{"formula": "C₂GaV", "sg": "Cm, #8", "case": "under biaxial strain of +3% in the (001) plane", "xc": "r²SCAN", "calculated bandgap energy [eV]": 0.35}
{"formula": "FHfN", "sg": "F4̄3m, #216", "case": "-1.2% [111] uniaxial strain", "xc": "PET-MAD-S 1.6+D3(BJ) (machine-learned potential)", "volume [Å³ per atom]": 11.2}
{"formula": "Al₂BaO₆Zr", "sg": "R32, #155", "xc": "GGA-PBEsol", "formation energy from the elements [eV atom⁻¹]": -2.97}
{"formula": "Na3LiBrCl3", "sg": "Ima2", "xc": "SevenNet-l3i5+D3(BJ) (machine-learned potential)", "transverse sound velocity v_t of the polycrystalline aggregate [km/s]": 1.146, "Debye characteristic temperature from elastic data [K]": 129.0}